rhombohedral ScZnAlO4 (R3m) was studied in MACE-MPA-0 (machine-learned potential), where its incompressibility equals 171 GPa.

Within PET-MAD-S 1.6 (machine-learned potential), trigonal YScN2 (P3m1) is found to have an incompressibility of 164 GPa.